Computed values

| formula | space group | case | functional | remark | result |
|---|---|---|---|---|---|
| Bi2Sb2TeSe5S2 | Cm | - | r2SCAN+rVV10 | - | net magnetic moment μ 0.00 Bohr magnetons per atom |
| BSb | F-43m | - | MPB, on r2SCAN with the gap of HSE06 | - | smallest distance between the centers of two waveguides for 1550 nm light 1160 nm |
| CaPt2AuO6 | Cmmm | - | the Boltzmann equation for a metal (r2SCAN, scaled by Ziman's formula, with PBEsol's spin-orbit correction) | - | Ziman resistivity ρe-ph at T = 77 K (r²SCAN plus SOC correction, if any) 19.02 μΩ-cm |
| K3Mn2O8 | R3m | - | HSE06 | the magnetic order is undecided | site magnetic moment (max.) 0.78 μB; spontaneous magnetization 0.06 T; lowest energy among non-FM spin configurations, referenced to FM 0.0 meV per magnetic atom |
| VO2(M1) | - | - | r2SCAN | - | site magnetic moment (max.) 0.86 μB; spontaneous magnetization 0.40 T; magnitude of the spin polarization at the Fermi level 100 %; lowest energy among non-FM spin configurations, referenced to FM 55 meV per magnetic atom |
| Sc3Au3Sb4 | I-43d | temperature: 300, bands: hse06, carriers: holes, doping: 19 | strained cells' levels (r2SCAN, without spin-orbit coupling) | - | valence-band deformation potential 0.6 eV |
| HgZnSn2P4 | I-42m | temperature: 300 | r2SCAN+rVV10 | - | κL,c(300 K) from DFT (r2SCAN) + phonon BTE 7.72 W/(m·K) |
| Be3SiP2Se2 | P-4m2 | temperature: 300, grain: 20 | Boltzmann equation in r2SCAN | - | mean κ_lat at room temperature obtained by solving the phonon Boltzmann equation with r2SCAN force constants 65.94 W/(m·K); minimum over directions of the lattice thermal conductivity κl at room temperature from r2SCAN Boltzmann transport 42.20 W/(m·K); lattice thermal conductivity anisotropy ratio κ_max/κ_min at room temperature (BTE, r2SCAN) 1.84; mean fractional phonon linewidth at room temperature from r²SCAN Boltzmann transport calculations 0.23 %; relative coherence contribution to the lattice thermal conductivity at room temperature (BTE, r2SCAN) 0.12 %; direction-averaged κL (r2SCAN, 300 K, 20 nm grains) 9.82 W/(m·K) |
| Na5SrNbP4 | Cmc2_1 | - | HSE06 | - | calculated Eg 2.13 eV |
| IrTe2 | P-3m1 | - | r2SCAN+D4 | - | formation energy from the elements -0.31 eV per atom |
| Ag2GeCl6 | P-31m | - | r2SCAN+rVV10 | - | net magnetic moment μ 0.00 Bohr magnetons per atom |
| TiCoB | Pnma | - | r2SCAN | - | formation energy from the elements -0.62 eV per atom |
| LiSc2Zn4Al | P4/mmm | (312) face | PBEsol | - | surface energy 1.40 J m-2 |
| Fe2TaSi | Fm-3m | - | r2SCAN | - | atomic volume 12.4 Å3/atom |
| Hg2GeSe4 | Pc | - | a fit to the RPA's screening (on r2SCAN's bands) | - | inverse screening length 1.20 Å⁻¹ |
| PtGaSe3 | P-3m1 | - | r2SCAN+rVV10 | - | compression modulus 39 GPa |
| Sn2SbSe | R-3m | - | r2SCAN | - | net transport spin polarization along the majority-spin direction 0.00 %; minimum plasma frequency over all directions 5.98 eV; maximum plasma frequency over all directions 6.23 eV; ρλ figure of merit 11.0 10⁻¹⁶ Ω m²; ρλ along the best axis 10.7 10⁻¹⁶ Ω m²; ρλ along the worst axis 11.5 10⁻¹⁶ Ω m² |
| ScSnSbO6 | P42nm | - | r2SCAN | - | modulus of rigidity (G) 101 GPa; elastic modulus 259 GPa |
| YNb2N4 | Cmcm | - | r2SCAN | - | formation energy from the elements -1.46 eV per atom |
| GaSi2Se | P-3m1 | - | HSE06 | - | calculated direct band gap 1.62 eV |
| K4Cu3Zn4Ge3As13 | R3 | - | r2SCAN | - | density 5.06 g/cc; E_compound − E_competing phases 68 meV/atom; cohesive energy of the solid 2.86 eV per atom; density of states at the Fermi level 0.02 per eV per atom |
| CdGe2Se | Pmn2_1 | start: r²SCAN, carriers: electrons | G0W0 from r2SCAN, with spin-orbit coupling where it matters, averaged at 300 K, over all directions | - | average electron effective mass (G0W0) 0.06 m_0 |
| Ac4SbS3 | R-3m | - | r2SCAN | - | atomic volume 31.0 Å3/atom |
| K6AlO3 | P-1 | wavelength: 633, thickness: 10 | PBEsol, for the best-conducting or the mean polarisation | - | lowest plasmon energy (best-conducting or mean polarization) 2.25 eV |
| trigonal ZrW2O8 | - | wavelength: 213, thickness: 1000, diameter: 30, bias: 2, gap: HSE06, bands: semilocal | AMSET (on r2SCAN's bands) | - | μn (photodiode) 28.1 cm²/(V s); hole drift mobility in the photodiode 1.8 cm²/(V s) |
| Ba3Ru2O10 | P-1 | - | r2SCAN | - | compression modulus 75 GPa |
| CaZn2Ga2Ge2 | P-3m1 | - | PBEsol | - | compression modulus 59 GPa |
| CuBeF4 | Pnma | - | r2SCAN+U+rVV10 | - | calculated direct band gap 2.88 eV |
| Ta13Nb2 | P4_2/mnm | (110) face | PBEsol | - | surface energy 2.73 J m-2 |
| InSnS2 | R-3m | - | r2SCAN+rVV10 | - | density 5.37 g/cc; E_compound − E_competing phases 154 meV/atom; cohesive energy of the solid 3.54 eV per atom; density of states at the Fermi level 0.45 per eV per atom |
| Bi4CuSnIr7Se11 | R3 | temperature: 600, bands: hse06, carriers: electrons, doping: 19 | AMSET without the carriers' screening of phonons (r2SCAN's bands fitted to HSE06's, with spin-orbit coupling) | - | thermoelectric power from AMSET for 10¹⁹ electrons/cm³ at 600 K -361 uV/K; n-type PF_max at 600 K calculated with AMSET 11.4 μW/(cm K²); maximum n-type power factor along the best axis at 600 K (AMSET) 12.1 μW/(cm K²); AMSET peak σS² along the most favourable axis divided by σS² along the least favourable axis at equal n-type doping and 600 K 1.1; peak dimensionless figure of merit for electron carriers at 600 K with an assumed phonon thermal conductivity κph 0.49 |
| Ti2SiC | P6_3/mmc | - | linear response in r2SCAN | - | λep 0.37 |